First-principles data

YOAt [P4/nmm]; r²SCAN shifted to the HSE06 gap with spin–orbit coupling; onset of direct absorption at 1 per μm 3.23 eV; theoretical onset above band gap 0.31 eV; onset of direct absorption at 10 per μm 4.02 eV; direct absorption at 589 nm 0.00 per μm; efficiency of an ideal solar cell 0.5 μm thick by direct absorption 2.5 %
C$_{12}$H$_6$O$_3$ [C2/c]; r²SCAN+rVV10 shifted to the HSE06 gap; onset of direct absorption at 1 per μm 4.11 eV; theoretical onset above band gap 0.18 eV; onset of direct absorption at 10 per μm 4.49 eV; direct absorption at 589 nm 0.00 per μm; efficiency of an ideal solar cell 0.5 μm thick by direct absorption 0.0 %